Calculated properties

The (100) surface of ScClF2 (Cmmm) was studied in r²SCAN+rVV10 (remark: about 0.8 eV less on a face of like energy), where its EA (semi-local DFT) equals 5.00 eV and its semilocal ionisation potential IP = E_vac − E_V equals 9.33 eV.